DFT results

## Ru1 Tc1 Y1 in #74, (101) face
r²SCAN results
WF: 2.59 eV

## Fe3Ni in Fm-3m, (211) surface
r²SCAN results
WF: 4.21 eV

## S4 Sc5 Si1 in #87, (001) face
r²SCAN results
WF: 3.06 eV

## Ca3 N3 Os1 in #63, (010) face
r²SCAN results
WF: 1.51 eV

## B4 Mn1 Nd1 in #55, (021) face
r²SCAN results
WF: 3.53 eV

## CoAl2 in Fm-3m, (111) surface, no spin
r²SCAN results
WF: 4.30 eV

## Mo1 U4 W1 in #191, (0001) face
LDA results
WF: 4.20 eV

## In2 Te1 in #164, (0001) face
r2SCAN+rVV10 results
WF: 3.81 eV

## Bi2 Mg2 Th1 in #164, (10-10) face
r²SCAN results
WF: 3.85 eV

## Ga1 Os2 Sc1 in #225, (311) face
r²SCAN results
WF: 3.33 eV

## Al4 Ru2 Si1 in #62, (010) face
r²SCAN results
WF: 3.40 eV

## Mn3Pt in P63/mmc, (10-13) surface
r²SCAN results
WF: 4.10 eV

## tetragonal Mo2B, (312) face
r²SCAN results
WF: 4.35 eV

## B2 Co2 Dy1 in #139, (001) face, another cut, no spin
r²SCAN results
WF: 1.99 eV

## Al1 Si2 in #141, (103) face
r²SCAN results
WF: 4.82 eV

## Re2 Ti1 W1 in #166, (10-10) face
PBEsol results
WF: 4.26 eV